Computed values

C3H2N2Cl12 (#1) by PBE+D3 → enthalpy of formation -0.2 eV/atom
BaBi2F8 (#12) by DFT-HSE06 → enthalpy of formation -2.9 eV/atom
Rb3LaBr6 (#167) by DFT-r2SCAN → enthalpy of formation -2.1 eV/atom
Mn4As2S (#119) by DFT-r2SCAN → enthalpy of formation -0.6 eV/atom
Rb3Au3As2 (#166) by DFT-PBE → enthalpy of formation -0.5 eV/atom
NaReO3 (P-1) by DFT-r2SCAN → enthalpy of formation -1.7 eV/atom
HfIr3 (#194) by DFT-r2SCAN → enthalpy of formation -0.8 eV/atom
Tl2AgBSe4 (#2) by DFT-PBEsol → enthalpy of formation -0.2 eV/atom